First-principles data

1. Fe7Co8Sn (#139): r²SCAN density 8.55 g/cm³, energy above competing phases 27 meV/atom, cohesive energy 4.77 eV/atom, states at Fermi level 0.30 per eV per atom
2. Zn2ZrO4 (#29): r²SCAN density 5.91 g/cm³, energy above competing phases 34 meV/atom, cohesive energy 5.36 eV/atom
3. Mo2NiPt3 (#8): r²SCAN density 16.02 g/cm³, cohesive energy 5.81 eV/atom, states at Fermi level 0.621 per eV per atom
4. ScGaO2 (P21/c): r²SCAN density 4.36 g/cm³, energy above competing phases 123 meV/atom, cohesive energy 5.87 eV/atom, states at Fermi level 0.05 per eV per atom
5. CrNiC (C2/m): r²SCAN density 7.20 g/cm³, energy above competing phases 168 meV/atom, cohesive energy 5.09 eV/atom, states at Fermi level 0.43 per eV per atom
6. ScSi3 (#74): r²SCAN density 2.98 g/cm³, energy above competing phases 216 meV/atom, cohesive energy 4.73 eV/atom, states at Fermi level 0.41 per eV per atom
7. Sr7Cu4Tc6O21 (#13): r2SCAN+U density 6.15 g/cm³, energy above competing phases 22 meV/atom
8. Zr6Co2C5N (#47): GGA-PBEsol density 6.95 g/cm³, energy above competing phases 65 meV/atom, states at Fermi level 0.35 per eV per atom